{"formula": "defective monoclinic Hf0.5Zr0.5O2 (P21/c) containing non-charge-compensated O vacancies, 1.56% of O sites", "case": "clamped to the polar phase's (111) plane at 0% biaxial strain, in its own lowest orientation, one quasi-random Hf16Zr16O63 cell", "xc": "r²SCAN+rVV10", "remark": "the monoclinic phase is strongly distorted", "average biaxial film stress σ_f (compressive negative) [GPa]": 3.1}
{"formula": "monoclinic (P21/c) ZrO2", "case": "clamped to the polar phase's (101) plane at -3% biaxial strain, in its own lowest orientation", "xc": "r²SCAN+rVV10", "remark": "the monoclinic phase is strongly distorted", "average biaxial film stress σ_f (compressive negative) [GPa]": -3.6}